formula & space group & case & theory & theoretical gap between filled and empty levels [eV] \\
\hline
SnGeSi$_{10}$ & Pmm2, #25 & Co atom occupying a Si lattice site (site 7 of 10), 1/20 substitution & DFT-HSE06 & 0.000 \\
ordered Cd$_{0.25}$Hg$_{0.75}$Te & Pmn2$_1$, #31 & Bi atom occupying a Te lattice site (site 2 of 3), 1/16 substitution & DFT-PBEsol & 0.000 \\